First-principles data

- thermal ALD of Rh on Rh(111) from Rh(acac)(CO)2, then CH3CH2OH, doses: 10 Pa for 2 s then 100 Pa for 10 s, with 5 s purges, acac: acetylacetonate: a mean-field microkinetic model on optB88-vdW//rev-vdW-DF2 (worse than guessing on published processes) (remark: this model missed its lab check; the model has no sink for the precursor's carbon, so any that stays limits growth; saturation is unsure, as dense layers rebuild the surface; unlimited, CVD-like growth from an endless supply of gas, with solid C favoured) net Rh growth per cycle (200 °C) 0.33 atoms/nm², net Rh growth per cycle (300 °C) 22 atoms/nm², net Rh growth per cycle (400 °C) 510 atoms/nm²
- RhSi thermal ALD with sequential [RhCl(PF3)2]2 and SiH3Cl pulses on Si-terminated RhSi(011) (MnP-type cell with b < a < c), doses: 10 Pa for 2 s then 100 Pa for 10 s, with 5 s purges: a mean-field microkinetic model on optB88-vdW//rev-vdW-DF2 (worse than guessing on published processes) (remark: this model missed its lab check; growth from the precursor alone may be false; some by-products' volatility is assumed; saturation is unsure, as dense layers rebuild the surface; no growth of RhSi; that may be false, as this functional puts deposition too far uphill) net Rh growth per cycle (100 °C) 0.00 atoms/nm², net Si growth per cycle (100 °C) 0.00 atoms/nm²